amorphous phase of InGaZnO4 (270 K/ps quench), O atom (neighbours Zn at 1.92 Å (which has 4 O), Ga at 1.99 Å (5 O), In at 2.05 Å (4 O), Zn at 2.14 Å (5 O); 1.76 Å from the defect) at an O vacancy (charge +2; the missing O was bonded to 2 In and 2 Zn; nearest metals Zn at 1.6 Å, Zn at 1.9 Å, In at 2.5 Å, In at 2.6 Å and Ga at 3.0 Å), 1 eV broadening, energy scale calibrated to ZnO's measured peak
functional: LAK with a full core hole on r²SCAN geometries
remark: such values missed their lab check; a learned potential made the glass; includes a lasting rearrangement of the glass
onset of the O K-edge absorption (where the cross-section reaches 0.25 Mb): 531.68 eV
centroid of the O K-edge absorption (over 528 to 548 eV): 538.80 eV
peak energy of the O K-edge absorption (1st of 4 peaks): 533.4 eV
peak energy of the O K-edge absorption (2nd of 4 peaks): 540.2 eV
peak energy of the O K-edge absorption (3rd of 4 peaks): 542.4 eV
peak energy of the O K-edge absorption (4th of 4 peaks): 547.2 eV